Simulation summary

LDA run on ordered Sn0.25Si0.25Ge0.5 [R3m], (0001) biaxial strain ε = +3% (a {111} plane of the underlying cubic structure) finished: electronic DOS in a window of about ±0.4 eV centered on the Fermi energy = 0.093 states/eV per atom
AM05 run on CuO [P63mc] finished: electronic DOS in a window of about ±0.4 eV centered on the Fermi energy = 1.114 states/eV per atom
GGA-PBEsol run on fcc Cu, neutral point defect C_{i}, simulation box of 27 atoms finished: electronic DOS in a window of about ±0.4 eV centered on the Fermi energy = 0.318 states/eV per atom
GGA-PBEsol run on Mo2Nb [P-3m1] finished: electronic DOS in a window of about ±0.4 eV centered on the Fermi energy = 0.565 states/eV per atom
GGA-PBEsol run on Ga5Pd [I4/mcm], point defect Zn_{Ga} (2-fold site), site fraction 1/20 finished: electronic DOS in a window of about ±0.4 eV centered on the Fermi energy = 0.261 states/eV per atom
r2SCAN+D3(BJ)-ATM run on Nb2CN [Imm2] finished: electronic DOS in a window of about ±0.4 eV centered on the Fermi energy = 0.477 states/eV per atom
optB88-vdW run on PtHfS2Te2 [Pm], point defect Se_{S} (next to 1 Hf and 2 Pt), site fraction 1/8 finished: electronic DOS in a window of about ±0.4 eV centered on the Fermi energy = 0.202 states/eV per atom
GGA-PBE run on Sn3Ba5 [Fmmm], point defect In_{Sn} (8-fold site), site fraction 1/12 finished: electronic DOS in a window of about ±0.4 eV centered on the Fermi energy = 0.672 states/eV per atom
GGA-PBE run on TaScC2 [R-3m] finished: electronic DOS in a window of about ±0.4 eV centered on the Fermi energy = 0.158 states/eV per atom
LDA run on AlNiCuAg [F-43m], neutral point defect Ag_{Cu}, simulation box of 32 atoms finished: electronic DOS in a window of about ±0.4 eV centered on the Fermi energy = 0.405 states/eV per atom
r²SCAN run on Al16Ir7Ti6 [Fm-3m], neutral point defect Ti_{Al} (13-fold site), simulation box of 29 atoms finished: electronic DOS in a window of about ±0.4 eV centered on the Fermi energy = 0.447 states/eV per atom
GGA-PBEsol run on SrHfSb4 [Aem2] finished: electronic DOS in a window of about ±0.4 eV centered on the Fermi energy = 0.463 states/eV per atom
GGA-PBEsol run on Pd3Ni4 [R-3m] finished: electronic DOS in a window of about ±0.4 eV centered on the Fermi energy = 1.577 states/eV per atom, spin polarization around the Fermi energy = -52.08 %, largest local spin magnetic moment μ_spin = 0.752 Bohr magnetons
LDA run on PtTiSe4 [P-3m1] finished: electronic DOS in a window of about ±0.4 eV centered on the Fermi energy = 0.322 states/eV per atom
LDA run on osbornite (TiN) finished: electronic DOS in a window of about ±0.4 eV centered on the Fermi energy = 0.411 states/eV per atom
r2SCAN+rVV10 run on A15 AlV3, point defect Si_{Al}, site fraction 1/8 (remark: doubtful) finished: electronic DOS in a window of about ±0.4 eV centered on the Fermi energy = 1.178 states/eV per atom, spin polarization around the Fermi energy = -19.19 %
r²SCAN run on β′-AlNi2Ti, neutral point defect V_{Ti}, simulation box of 32 atoms finished: electronic DOS in a window of about ±0.4 eV centered on the Fermi energy = 0.733 states/eV per atom
r2SCAN+SOC run on TiGeSi [F222], point defect As_{Si}, site fraction 1/12 finished: electronic DOS in a window of about ±0.4 eV centered on the Fermi energy = 0.328 states/eV per atom
GGA-PBE run on C15 Ni2Zr, point defect Fe_{Ni}, x_Fe = 25% finished: electronic DOS in a window of about ±0.4 eV centered on the Fermi energy = 1.124 states/eV per atom, spin polarization around the Fermi energy = -22.30 %, net spin magnetisation per cell = 0.901 Bohr magnetons, largest local spin magnetic moment μ_spin = 1.089 Bohr magnetons
WC run on Ta2ZrSi9C12 [P31m] finished: electronic DOS in a window of about ±0.4 eV centered on the Fermi energy = 0.233 states/eV per atom
GGA-PBEsol run on GaIn2Te2Se [P3m1], point defect Ge_{Ga}, site fraction 1/4 finished: electronic DOS in a window of about ±0.4 eV centered on the Fermi energy = 0.416 states/eV per atom
PW91 run on CuSrP [P63/mmc], point defect Sn_{P}, site fraction 1/8 finished: electronic DOS in a window of about ±0.4 eV centered on the Fermi energy = 0.177 states/eV per atom
GGA-PBEsol run on WN [P63mc], (10-10)-oriented surface, 7.5 Å thick film (remark: doubtful: the cells may differ in a second way, such as a distortion that only some of them made, so their differences needn't come from the stated change) finished: electronic DOS in a window of about ±0.4 eV centered on the Fermi energy = 0.582 states/eV per atom
r²SCAN run on Ag6AlSn [Pmm2], neutral Sn vacancy, 32-atom cell finished: electronic DOS in a window of about ±0.4 eV centered on the Fermi energy = 0.307 states/eV per atom
GGA-PBEsol run on TaSi2 [Fddd] finished: electronic DOS in a window of about ±0.4 eV centered on the Fermi energy = 0.300 states/eV per atom
rev-vdW-DF2 run on Nb2W2Se5Te3 [P3m1], neutral Se vacancy (site 5 of 5), 36-atom cell finished: electronic DOS in a window of about ±0.4 eV centered on the Fermi energy = 0.428 states/eV per atom
GGA-PBEsol run on Sr2SbVO6 [Fm-3m] (remark: doubtful) finished: electronic DOS in a window of about ±0.4 eV centered on the Fermi energy = 0.368 states/eV per atom, spin polarization around the Fermi energy = 98.11 %
GGA-PBEsol run on ThB2C [R-3m], point defect P_{B}, site fraction 1/12 finished: electronic DOS in a window of about ±0.4 eV centered on the Fermi energy = 0.328 states/eV per atom
SCAN run on Hf4CN3 [Pm-3m], Ta substituting for Hf (next to 2 C and 4 N), 1 in 16 finished: electronic DOS in a window of about ±0.4 eV centered on the Fermi energy = 0.270 states/eV per atom
GGA-PBEsol run on cubic NbC finished: electronic DOS in a window of about ±0.4 eV centered on the Fermi energy = 0.362 states/eV per atom
optB88-vdW run on Mo3TaS6Se2 [Pm] (remark: doubtful) finished: electronic DOS in a window of about ±0.4 eV centered on the Fermi energy = 0.256 states/eV per atom
GGA-PBEsol run on ZrHfCN [R-3m], neutral point defect Hf_{Zr}, simulation box of 32 atoms finished: electronic DOS in a window of about ±0.4 eV centered on the Fermi energy = 0.233 states/eV per atom